Simulation summary

| crystal | case | method | remark | C_Q (e²qQ/h) of ¹⁷O [MHz] | quadrupolar asymmetry |
|---|---|---|---|---|---|
| amorphous gallium zinc oxide with an atomic Ga:Zn ratio of 1:2 | O atom (bonded to 1 Ga and 2 Zn at 1.77 to 1.96 Å), defect-free, melt-quenched sample 5 | r²SCAN | such values missed their lab check; a learned potential made the glass; the sign means little, as η is near 1 | -4.89 | 0.91 |